Computed values

1. In-Zn-O in the amorphous phase (In:Zn at. ratio 2:1), In atom (bonded to 6 O at 2.08 to 2.35 Å), defect-free, quenched sample 6: LAK on r2SCAN geometries (remark: such values missed their lab check, which had only other elements; a learned potential made the glass) ¹¹⁵In NMR quadrupolar coupling parameter C_Q -208 MHz
2. amorphous In-Ga-Zn oxide (In:Ga:Zn = 3:2:1), In atom (bonded to 6 O; 3.47 Å from the defect) at interstitial H (charge -1; as H on metal; nearest metals In at 1.8 Å, Ga at 2.4 Å, Ga at 2.9 Å, In at 2.9 Å and Zn at 3.0 Å): LAK on r2SCAN geometries (remark: such values missed their lab check, which had only other elements; a learned potential made the glass; usually not the lowest form at this charge) ¹¹⁵In NMR quadrupolar coupling parameter C_Q -159 MHz
3. In-Zn-O in the amorphous phase (In:Zn at. ratio 5:1), In atom (bonded to 5 O; to 6 O without the defect; 2.26 Å from the defect) at an O vacancy (charge +2; the missing O was bonded to 3 In; nearest metals In at 2.3 Å, In at 2.5 Å, In at 3.2 Å, In at 3.6 Å and In at 3.7 Å): LAK on r2SCAN geometries (remark: such values missed their lab check, which had only other elements; a learned potential made the glass; includes a lasting rearrangement of the glass) ¹¹⁵In NMR quadrupolar coupling parameter C_Q 292 MHz
4. amorphous In-Ga-Zn oxide (In:Ga:Zn = 3:1:1), In atom (bonded to 5 O at 2.04 to 2.24 Å), defect-free, quenched sample 5: LAK on r2SCAN geometries (remark: such values missed their lab check, which had only other elements; a learned potential made the glass) ¹¹⁵In NMR quadrupolar coupling parameter C_Q 166 MHz
5. amorphous In-Ga-Zn-O (In:Ga:Zn = 2:1:3), In atom (bonded to 6 O at 2.08 to 2.41 Å), defect-free, quenched sample 3: r2SCAN with semicore states (remark: such values missed their lab check, which had only other elements; a learned potential made the glass) ¹¹⁵In NMR quadrupolar coupling parameter C_Q 207 MHz
6. In-Ga-O in the amorphous phase (In:Ga at. ratio 2:1), In atom (with a share of the trapped electrons; neighbours O at 2.08, 2.25, 2.28, 2.28 and 2.29 Å; nearest metal In at 3.01 Å; 2.08 Å from the defect) at an O vacancy (charge 0; the missing O was bonded to 3 In and 1 Ga; nearest metals In at 2.0 Å, In at 2.1 Å, In at 2.1 Å, Ga at 2.3 Å and Ga at 4.0 Å): HSE06 on r2SCAN geometries (remark: such values missed their lab check, which had only other elements; a learned potential made the glass; it may ionize in a larger cell) ¹¹⁵In NMR quadrupolar coupling parameter C_Q -179 MHz, EFG asymmetry parameter η 0.85
7. amorphous In₂O₃ (a-In₂O₃), In atom (bonded to 6 O at 2.06 to 2.30 Å), defect-free, quenched sample 6: LAK on r2SCAN geometries (remark: such values missed their lab check, which had only other elements; a learned potential made the glass) ¹¹⁵In NMR quadrupolar coupling parameter C_Q 145 MHz
8. amorphous In-Ga-Zn-O (In:Ga:Zn = 1:2:1), In atom (neighbours O at 2.07, 2.08, 2.08, 2.10 and 2.63 Å; nearest metal Ga at 2.97 Å; 2.81 Å from the defect) at interstitial H (charge +1; as a hydroxyl; nearest metals Ga at 2.3 Å, Ga at 2.4 Å, In at 2.8 Å, Ga at 2.9 Å and In at 3.0 Å): HSE06 on r2SCAN geometries (remark: such values missed their lab check, which had only other elements; a learned potential made the glass; includes a lasting rearrangement of the glass) ¹¹⁵In NMR quadrupolar coupling parameter C_Q -252 MHz, EFG asymmetry parameter η 0.32
9. amorphous In-Ga-Zn-O (In:Ga:Zn = 4:1:1), In atom (bonded to 6 O at 2.12 to 2.34 Å), defect-free, quenched sample 6: r2SCAN with semicore states (remark: such values missed their lab check, which had only other elements; a learned potential made the glass) ¹¹⁵In NMR quadrupolar coupling parameter C_Q -208 MHz
10. amorphous In-Ga oxide (In:Ga = 1:2), In atom (bonded to 5 O at 2.07 to 2.28 Å), defect-free, quenched sample 3: LAK on r2SCAN geometries (remark: such values missed their lab check, which had only other elements; a learned potential made the glass) ¹¹⁵In NMR quadrupolar coupling parameter C_Q 324 MHz
11. In-Ga-O in the amorphous phase (In:Ga at. ratio 1:1), In atom (bonded to 5 O; 3.51 Å from the defect) at interstitial H (charge -1; as a hydroxyl; nearest metals Ga at 2.3 Å, Ga at 2.6 Å, In at 2.6 Å, In at 2.9 Å and Ga at 3.1 Å): DFT (r2SCAN) (remark: such values missed their lab check, which had only other elements; a learned potential made the glass; metals trap two of the electrons, and in HSE06 such forms are almost never as stable as charge +1; includes a lasting rearrangement of the glass) ¹¹⁵In NMR quadrupolar coupling parameter C_Q 268 MHz, EFG asymmetry parameter η 0.68
12. In-Ga-O in the amorphous phase (In:Ga at. ratio 3:1), In atom (bonded to 6 O; 2.63 Å from the defect) at interstitial H (charge -1; as a hydroxyl; nearest metals Ga at 2.4 Å, In at 2.6 Å, In at 2.7 Å, In at 2.8 Å and In at 2.9 Å): HSE06 on r2SCAN geometries (remark: such values missed their lab check, which had only other elements; a learned potential made the glass; metals trap two of the electrons, and in HSE06 such forms are almost never as stable as charge +1; includes a lasting rearrangement of the glass) ¹¹⁵In NMR quadrupolar coupling parameter C_Q -253 MHz
13. non-crystalline InGaZnO₄ formed by cooling at 270 kelvin per picosecond, In atom (bonded to 5 O; to 6 O without the defect; 2.29 Å from the defect) at an O vacancy with one H 2.3 Å away (charge -1; as H on metal; the missing O was bonded to 2 In and 2 Zn; the metals nearest to the vacant site are Zn at 1.6 Å, In at 1.8 Å, Zn at 1.9 Å, In at 2.3 Å and Ga at 3.4 Å): DFT (r2SCAN) (remark: such values missed their lab check, which had only other elements; a learned potential made the glass; it may ionize in a larger cell; metals trap two of the electrons, and in HSE06 such forms are almost never as stable as charge +1) ¹¹⁵In NMR quadrupolar coupling parameter C_Q 246 MHz, EFG asymmetry parameter η 0.45
14. amorphous In-Ga-Zn oxide (In:Ga:Zn = 2:3:1), In atom (bonded to 4 O at 2.02 to 2.08 Å), defect-free, quenched sample 7: LAK on r2SCAN geometries (remark: such values missed their lab check, which had only other elements; a learned potential made the glass; the sign means little, as η is near 1) ¹¹⁵In NMR quadrupolar coupling parameter C_Q -113 MHz
15. amorphous In-Ga-Zn-O (In:Ga:Zn = 2:1:1), In atom (bonded to 6 O; 3.18 Å from the defect) at an O vacancy with one H 2.6 Å away (charge -1; as H on metal; the missing O was bonded to 1 In, 1 Ga and 2 Zn; the metals nearest to the vacant site are Ga at 1.6 Å, In at 1.7 Å, Zn at 2.2 Å, Zn at 2.3 Å and Zn at 3.6 Å): DFT (r2SCAN) (remark: such values missed their lab check, which had only other elements; a learned potential made the glass; metals trap two of the electrons, and in HSE06 such forms are almost never as stable as charge +1) ¹¹⁵In NMR quadrupolar coupling parameter C_Q -219 MHz, EFG asymmetry parameter η 0.78
16. amorphous In-Zn oxide (In:Zn = 1:1), In atom (bonded to 5 O; 2.46 Å from the defect) at an O vacancy with one H 4.6 Å away (charge -1; as H on metal; the missing O was bonded to 3 In and 1 Zn; the metals nearest to the vacant site are In at 1.7 Å, In at 2.3 Å, In at 2.5 Å, In at 2.5 Å and Zn at 3.5 Å): LAK on r2SCAN geometries (remark: such values missed their lab check, which had only other elements; a learned potential made the glass; it may ionize in a larger cell; metals trap two of the electrons, and in HSE06 such forms are almost never as stable as charge +1; the sign means little, as η is near 1) ¹¹⁵In NMR quadrupolar coupling parameter C_Q 157 MHz
17. In-Zn-O in the amorphous phase (In:Zn at. ratio 1:3), In atom (neighbours O at 2.11, 2.15 and 2.26 Å; H at 1.84 and 1.87 Å; nearest metal In at 3.18 Å; 1.74 Å from the defect) at an O vacancy holding two H (charge 0; as two H on metals; the missing O was bonded to 3 In and 1 Zn; nearest metals In at 1.7 Å, Zn at 2.3 Å, In at 2.4 Å, In at 2.7 Å and In at 3.6 Å): HSE06 on r2SCAN geometries (remark: such values missed their lab check, which had only other elements; a learned potential made the glass) ¹¹⁵In NMR quadrupolar coupling parameter C_Q 243 MHz, EFG asymmetry parameter η 0.66
18. amorphous In-Ga-Zn-O (In:Ga:Zn = 10:1:1), In atom (bonded to 4 O; to 5 O without the defect; 2.14 Å from the defect) at an O vacancy with one H 2.7 Å away (charge -1; as H on metal; the missing O was bonded to 3 In; the metals nearest to the vacant site are Ga at 1.6 Å, In at 2.1 Å, In at 2.1 Å, In at 2.2 Å and In at 3.9 Å): HSE06 on r2SCAN geometries (remark: such values missed their lab check, which had only other elements; a learned potential made the glass; it may ionize in a larger cell; metals trap two of the electrons, and in HSE06 such forms are almost never as stable as charge +1) ¹¹⁵In NMR quadrupolar coupling parameter C_Q 220 MHz